single Mo adatom on Al-substituted Cu(100) (Al in 1/4 of the top layer) by r2SCAN+rVV10 (remark: the added element's arrangement is assumed) => shortest distance to an Cu atom at the transition state of the lowest-barrier hop 2.48 Å, adatom z coordinate at the saddle point of the easiest hop, with the clean surface's topmost atom at z = 0 2.06 Å, Bader partial charge at the lowest-barrier hop's transition state 0.06 e, adatom spin moment magnitude (Hirshfeld) at the lowest-barrier hopping saddle point 4.31 Bohr magnetons